DFT results

At the ωB97M-V/C-PCM//B3LYP-D4 level, the aqueous cleavage of the Ti-N bond of Ti(NH2)3-NHTi(NH2)3 (a cluster model of a nitrogen-rich nitride of Ti) by H2O2 (keeping its O-O bond) (3 further explicit waters, etchant at 1 mol/L, a path on which the metal first binds the new group) (remark: this method missed its lab check; the change with temperature is unreliable; another path, with a much lower barrier, may be taken instead; the metal has fewer neighbors than in many solids, so may react far more easily than its film; the metal may hold too few waters; ωB97M-V's barriers on metals are below measured ones; forms with a further bridge, which can be much lower, were left out) shows a decadic logarithm of the Eyring–Polanyi rate per bond in s⁻¹ at 80 °C with etchant at 1 mol dm⁻³ of 7.1.

At the detailed balance with unit sticking on RPBE//rev-vdW-DF2 level, Co/Si-terminated CoSi(100) with adsorbed CH3CH(CH3)NCCHNC(CH3)CH3 (remark: the same calculation in rev-vdW-DF2 missed its lab check on binding energies) shows a log10 of the desorption rate constant in s⁻¹ at 200 °C of 9.7, a log10 of the desorption rate constant in s⁻¹ at 300 °C of 11.8 and a log10 of the desorption rate constant in s⁻¹ at 400 °C of 13.2.

At the r2SCAN+rVV10 level, the etch step *Hf + *OH + HF(g) + H2O(g) → *Hf-F + H2O(g) + H2O(g) (HF turning OH into H2O, with H2O as the proton's relay) on amorphous HfO2 with 6.7 OH per nm² (1.19 nm² cell) (remark: one patch of a glass that a learned potential made) shows a change in zero-point energy from the adsorbed state to the transition state of -0.06 eV, a ZPE correction to the transition-state energy (vs. separated reactants) of 0.10 eV, a ΔZPE for co-adsorbing both reactant molecules prior to reaction of 0.16 eV and a change in zero-point energy from the separated reactants to the separated products of 0.00 eV.

At the r2SCAN level, Re replacing Zr (Re_{Zr}) in monoclinic zirconia (in its lowest form at each charge) (remark: not checked against measurements) shows a relaxation volume ΔV_rel of the 0 charge state of -0.3 Å³.

At the RPBE//rev-vdW-DF2 level, *AlClF2 → *AlClF + *F on the Al/Ni-terminated NiAl(110) facet shows a transition-state energy relative to the adsorbed reactant of 0.74 eV and an apparent activation barrier, referenced to the gas-phase reactant of -0.42 eV.

At the ωB97M-V//ωB97X-D3(BJ) level, gaseous HfCp(NMe2) (name: (cyclopentadienyl)(dimethylamido)hafnium) (remark: spin-contaminated) shows a singlet–triplet electronic energy gap (ET − ES) of 0.31 eV.

At the ωB97M-V//ωB97X-D3(BJ) level, the homogeneous gas reaction in which GeCl4 and SiH2I2 swap ligands to yield GeCl3I and SiH2ClI (remark: not checked against measurements) shows an activation enthalpy at 298 K relative to the separated reactants on the singlet surface of 147.2 kJ mol⁻¹.

According to rev-vdW-DF2//r2SCAN+rVV10, (cyclopentadienyl)tris(dimethylamido)hafnium adsorbed on a full inhibitor layer of CF3COOH (bound by CF3COOH → C2O2F3* + ½ H2; 6.3 per nm²), less one molecule per cell, on clean Ru(0001) surface (1.57 nm² cell) (remark: not checked against measurements; the adsorbed precursor is ionized, so this holds only at about one per cell) has an energy change on adsorption of the intact molecule (negative if bound) of -0.78 eV.

At the r2SCAN level, an In atom (bonded to 6 O; 2.84 Å from the defect) at interstitial H (charge -1; as H on metal; nearest metals In at 1.9 Å, In at 1.9 Å, In at 2.8 Å, In at 3.0 Å and In at 3.3 Å) in amorphous In-Ga oxide (In:Ga = 2:1) (remark: such values missed their lab check, which had only other elements; a learned potential made the glass; usually not the lowest form at this charge; includes a lasting rearrangement of the glass) shows a ¹¹⁵In nuclear quadrupole coupling constant (C_Q) of -274 MHz and an EFG asymmetry parameter η of 0.34.

At the RPBE//rev-vdW-DF2 level, the dissociation of adsorbed CoH(PF3)2 into adsorbed Co(PF3)2 and H on Co(0001) shows a transition-state energy relative to the adsorbed reactant of 0.53 eV.

According to r2SCAN+rVV10, the reaction Mo(C6H6)2 → Mo(C6H6)* + C6H6 on amorphous Ta2O5 film surface with an areal OH density of 4.7/nm² (1.27 nm² cell) (remark: not checked against measurements; a structure isn't fully relaxed; one patch of a glass that a learned potential made; the slab has a lower form) has a ΔE_rxn (separated reactants → separated products) of 1.71 eV and an energy of the separated products relative to the separated reactants, with surface annealing of 1.21 eV.

At the r2SCAN+rVV10 level, B2H6 on bare CoSi2(111) terminated by a Si-Co-Si trilayer (coverage 0.91 per nm², intact) (remark: at best metastable, as a reacted form is lower in r2SCAN+rVV10) shows an adsorbate charge state from Bader charge analysis (net charge, electron gain negative) of -0.04 e and an adsorption-induced work function change of -0.04 eV.

At the r2SCAN-D4//ωB97X-D3(BJ) level, gaseous MoCl2Br3 (name: tribromodichloromolybdenum) (remark: not checked against measurements) shows a VIE of 8.62 eV, an EA (vertical) of 3.26 eV, an electron affinity E(optimized neutral) − E(optimized anion) of 3.97 eV and a vertical detachment energy of the anion of 3.88 eV.

At the PBEsol level, a lone Ti ad-atom on Ir(111) (unreacted with the surface) (remark: the same calculation in r2SCAN+rVV10 missed its lab check) shows a binding energy relative to the free atom (positive = bound) of 7.18 eV.

At the PBEsol ΔSCF on r2SCAN+rVV10 geometries level, a C atom (in C5H2F6O2; bonded to 2 C and O) of reacted hexafluoroacetylacetone (enol) (turned into C6H5F6O2 (with CH3 from the slab, on Si)) on amorphous SiO2 surface at a coverage of 4.1 Si-CH3 groups per nm² (coverage 0.69 per nm²) (remark: not checked against measurements; one small patch, and a learned potential made the glass; other products may be lower) shows a relative C 1s binding energy (zero at C bonded to O and 2 C in Hhfac vapour, 1.31, 1.36 and 1.52 Å from the neighbouring heavy atoms) of -2.30 eV.

According to HSE06 on r2SCAN geometries, an O atom (bonded to 1 In and 3 Zn; 2.74 Å from the defect) at interstitial H (charge +1; as a hydroxyl; nearest metals Zn at 2.3 Å, In at 2.6 Å, In at 2.7 Å, In at 2.8 Å and In at 2.9 Å) in amorphous indium gallium zinc oxide with an atomic ratio of In:Ga:Zn = 5:1:3 (remark: such values missed their lab check; a learned potential made the glass) has a ¹⁷O NMR quadrupolar coupling parameter C_Q of -1.97 MHz.